| Compound | Space group | System | experiment | Functional | Remark | Surface energy [J m-2] |
|---|---|---|---|---|---|---|
| FeCuO₃ | R3̄, no. 148 | (0001) facet, 18.2 Å thick film | - | PET-OMat-S+D3(BJ) (machine-learned potential) | not the ground state | 1.1 |
| MnCo2 | Cmcm | (001) surface, 5.8 Å film | - | r²SCAN | doubtful | 0.9 |
| CrRu₃ | P6₃/mmc, no. 194 | (0001) facet, 4.2 Å thick film | - | r²SCAN | - | 2.5 |
| ZrCr₆Ge₆ | P6/mmm, no. 191 | (101̄1) facet, 7.6 Å thick film | - | r2SCAN+rVV10 | doubtful: it includes the strain energy of another functional's geometry | 1.6 |
| L12 VPd₃ | - | (111) facet, 4.4 Å thick film | - | DFT-LDA | doubtful: it includes the strain energy of another functional's geometry | 2.1 |
| Sc₂Cu₂Zn₃ | C2/m, no. 12 | (100) facet, 4.2 Å thick film | - | DFT-LDA | doubtful: it includes the strain energy of another functional's geometry | 1.8 |
| Zr2Co2Sn | Cmmm | (110) surface, 7.4 Å film | - | HSE | doubtful: it includes the strain energy of another functional's geometry | 1.9 |
| Pt₂Pd₂Ni₅ | C2/m, no. 12 | (100) facet, 10.4 Å thick film | - | HISS | doubtful: it includes the strain energy of another functional's geometry | 1.6 |
| Zr2TaGe2 | P4/mbm | (100) surface, 3.5 Å film | - | PET-OMAD-S (machine-learned potential) | - | 2.4 |
| AgCu₉ | Pmmm, no. 47 | (110) facet, 8.3 Å thick film | - | EAM (force field) | - | 1.2 |
| BaLa₃ | R3̄m, no. 166 | (112̄0) facet, 11.2 Å thick film | - | GGA-PBEsol | - | 0.7 |
| Ta₂NbRu₃ | P4/mmm, no. 123 | (110) facet, 6.4 Å thick film | - | PET-MAD-S 1.6 (machine-learned potential) | - | 2.6 |
| LaAgOSe | P4/nmm, no. 129 | (100) facet, 4.1 Å thick film | - | GGA-PBEsol | - | 0.7 |
| Ta₅Ru₆Pt | Immm, no. 71 | (001) facet, 12.7 Å thick film | - | r²SCAN | - | 2.9 |
| Eu2O2S | P-3m1 | (11-20) surface, 7.7 Å film | - | HSE | doubtful: it includes the strain energy of another functional's geometry | 1.1 |
| MgLaZn₂In | I4̄m2, no. 119 | (100) facet, 8.8 Å thick film | - | r2SCAN+D4+SOC | - | 1.2 |
| AgAl₆ | R3̄m, no. 166 | (112̄0) facet, 7.2 Å thick film | - | HSE | doubtful: it includes the strain energy of another functional's geometry | 1.0 |
| ScBiO₃ | P2₁/c, no. 14 | (001) facet, 7.5 Å thick film | - | MACE-MPA-0 (machine-learned potential) | - | 0.4 |
| TiRhSi | Pnma | (100) surface, 6.2 Å film | - | rev-vdW-DF2 | doubtful: it includes the strain energy of another functional's geometry | 2.6 |
| Pd₃NiSb₈ | R3̄, no. 148 | (0001) facet, 7.4 Å thick film | - | DFT-LDA | doubtful: it includes the strain energy of another functional's geometry | 1.1 |
| beta-TiCu₃ | - | (100) facet, 8.5 Å thick film | - | GGA-PBEsol | - | 2.0 |
| ZnSe | R3m | (11-20) surface, 8.0 Å film | ZnSe (F-43m): surface energy 0.6 J/m² ((110) face, fracture energy, fracture experiments) | rMS-RPBEl | doubtful: it includes the strain energy of another functional's geometry | 0.2 |
| ScZrN₂ | R3̄m, no. 166 | (112̄0) facet, 9.6 Å thick film | - | GGA-PBEsol | - | 3.1 |
| Ta3MoGa2C2 | P3m1 | (11-20) surface, 7.7 Å film | - | GGA-PBEsol | - | 2.8 |